First-principles data

monoclinic Y2LuLaO6 (Pm, monoclinic), -2% uniaxial strain along [010] by r2SCAN → unit cell dimension a 5.888 Å, lattice constant b 3.598 Å, c-axis lattice parameter 6.641 Å, density 6.940 g cm⁻³, mean distance to the closest neighbouring atom 2.265 Å, minimum distance from O to its nearest neighbors 2.163 Å
beta-diniobium nitride, -3.6% biaxial strain in the (0001) plane by LDA → (0001) out-of-plane strain 3.376 %